Calculated properties

Task: estimate the HSE06 result for the Ru_Ca defect in CaWO4 [I4_1/a, #88] (25% Ru).
Answer: computed widest gap near the Fermi level 2.600 eV, computed gap between filled and empty levels 2.600 eV, net spin moment of the cell 4 μB and largest spin moment on one atom 3.296 μB

Task: estimate the r²SCAN result for the Cd_Al defect in YGa4Al [Pmma, #51] (1 in 4).
Answer: density of states within about 0.4 eV of the Fermi level 0.347 states/eV per atom

Q: What does OFR2 give for the neutral Rh_i defect in CaRh2O6 [P-31m, #162] (27-atom cell, from the pure elements) (remark: doubtful: it includes the strain energy of another functional's geometry)?
A: The formation energy is -1.69 eV.

Q: What does HSE06 give for the neutral Rh_Si defect (3-fold site) in LaRhSi2 [P2_1/m, #11] (32-atom cell, from the pure elements) (remark: doubtful: it includes the strain energy of another functional's geometry)?
A: The formation energy is -0.29 eV.